First-principles data

Compound & Symmetry & System & Theory & Result \\
\hline
InAlF4 & C2/c & - & r2SCAN meta-GGA & energy of formation -3.20 eV/atom \\
orthorhombic Ag$_{5}$Sb & Pmmn & (010)-oriented surface, slab: large & RPBE & adsorption energy of S by RPBE -0.44 eV \\